First-principles data

HSE06 predicts that zirconium chloride in P2/c has a calculated band gap of 4.8 eV.
HSE06@PBE gives CsRbPdCl6 in F-43m a calculated band gap of 2.6 eV.
r²SCANh gives GaAl5P3As3 in P31m a calculated band gap of 2.2 eV.
LDA predicts that GeSi5 in Imm2 has a calculated band gap of 0.5 eV.
PBEsol gives ZrHfGe2O8 in I-4 a calculated band gap of 4.0 eV.
HSE06@PBE predicts that Mg3SeO6 in R-3 has a calculated band gap of 4.4 eV.
HSE06 predicts that CaKCO3F(11-20) in P-6m2 (12.7 Å thin film) has a calculated band gap of 5.6 eV.
rev-vdW-DF2 gives ReMoS2Te2 in Imm2 a calculated band gap of 0.0 eV.